Calculated properties

- bare ruthenium(0001), reaction HfCp(NMe2)3 → Hf(C5H5)(NMe2)2* + NMe2* (HfCp(NMe2)3 = (cyclopentadienyl)tris(dimethylamido)hafnium) at a full inhibitor layer of methanethiol (bound by MeSH → CH3S* + ½ H2; 6.3 per nm²), less one molecule per cell,, A = 1.57 nm², P = 10 Pa: transition-state theory on r²SCAN+rVV10 (remark: not checked against measurements; the inhibitors move aside, over an unknown barrier; with estimated vibrations) log10 of the pre-exponential factor for the reaction from the adsorbed state in s⁻¹ at 250 °C 8.4, log10 of the forward rate constant from the adsorbed state (s⁻¹) at 250 °C -10.1
- amorphous SiO2 surface with an OH density of 4.1 nm⁻², reaction O-H* + Ru(EtCp)2 → O-Ru(EtCp)* + EtCpH (Ru(EtCp)2 = bis(ethylcyclopentadienyl)ruthenium) at a full inhibitor layer of hexamethyldisilazane (bound by SiMe3(NHSiMe3) + H* → SiC3H9* + SiC3H11N; 2.8 per nm²), A = 1.45 nm², P = 10 Pa: transition-state theory on r²SCAN+rVV10 (remark: not checked against measurements; from a constrained structure, not a true saddle; one patch of a glass that a learned potential made; the slab has a lower form; with estimated vibrations) log10 of the pre-exponential factor for the reaction from the adsorbed state in s⁻¹ at 250 °C 11.1, log10 of the forward rate constant from the adsorbed state (s⁻¹) at 250 °C -42.2
- amorphous Si3N4 with 4.3 NH2 and 4.3 NH per nm², reaction [C5H7O2]* + Ru(EtCp)(dmpd) → dmpd* + [C5H7O2]Ru(EtCp) (Ru(EtCp)(dmpd) = (2,4-dimethylpentadienyl)(ethylcyclopentadienyl)ruthenium) at a full inhibitor layer of acetylacetone (enol) (bound by Hacac + NH2* → C5H7O2* + NH3; 3.4 per nm²), less one molecule per cell,, 1.16 nm² cell, gas at 10 Pa: transition-state theory on r²SCAN+rVV10 (remark: not checked against measurements; crowded by its periodic images; from a constrained structure, not a true saddle; its edge-sharing tetrahedra may be unusually reactive; one patch of a glass that a learned potential made; the slab has a lower form; with estimated vibrations) log10 of the pre-exponential factor for the reaction from the adsorbed state in s⁻¹ at 250 °C 14.3, log10 of the forward rate constant from the adsorbed state (s⁻¹) at 250 °C -54.7
- bare TiN(100), reaction Si(nPr)(OMe)3 → C6H15O3Si* + H* (by C-H scission, with the H going to the surface's N; Si(nPr)(OMe)3 = trimethoxy(propyl)silane), 1.16 nm² cell, gas at 10 Pa: transition-state theory on r²SCAN+rVV10 (remark: this method missed its lab check on sticking probabilities; crowded by its periodic images; with estimated vibrations) log10 of the pre-exponential factor for the reaction from the adsorbed state in s⁻¹ at 250 °C 13.8, log10 of the forward rate constant from the adsorbed state (s⁻¹) at 250 °C 0.5